At the DFT (LDA) level, YZnSn [P63/mmc] (biaxially strained by +1% in the (0001) plane) shows a DOS near EF (about ±0.2 eV) of 0.495 states/eV per atom. At the DFT (r2SCAN) level, Hf4VCN4 [I4mm] shows an E_form of -1.67 eV atom⁻¹. At the LMBJ level, Tl2TeO4 [I4/mmm] shows an average electron effective mass of 1.08 m0. At the DFT (PBEsol) level, HfTa2SiC3 [R3m] shows an atomic volume of 11.9 A^3/atom. According to hybrid DFT (HSE06), TaAsSe [Immm] (lattice fixed to that of TaAsTe) has a calculated band gap of 0.00 eV. At the DFT (PBEsol) level, Ga4SnSb2Se [I-42m] shows a lowest Γ-point phonon frequency excluding acoustic modes (imaginary reported as negative) of 49.86 cm-1. At the CHGNet 0.3.0 (machine-learned potential) level, WSiO4 [I41md] (Imm2 order) (remark: doubtful: a label or description may not fit the structure that was computed) shows a total-energy difference E − E(ordered I41md) of -0.010 meV atom⁻¹. At the r2SCAN0 level, Cu2CdSiSe3Te [Cm] (at 0.5 GPa) shows a calculated band gap of 2.28 eV. According to hybrid DFT (HSE06), Mg2Hg2S3Te [R3m] has a calculated Eg (direct) of 0.683 eV. According to BLYP, SrMg2Hg2 [I4/mmm] (+2.4% biaxial strain in the (100) plane) (remark: doubtful: the k-mesh, or the interpolation on it, may be too coarse) has a DOS near EF (about ±0.2 eV) of 0.594 states/eV per atom, a strain-induced change in total energy of 2.839 meV atom⁻¹ and an average in-plane normal stress (+ tensile, − compressive) of 0.320 GPa. According to WC, Sc2CoAs [Amm2] has a DOS near EF (about ±0.2 eV) of 0.739 states/eV per atom and an average vF of 2.047 10⁵ m/s. According to DFT (r2SCAN), GeHfO3 [Pm-3m] (under 9 GPa) has an atomic volume of 13.0 A^3/atom.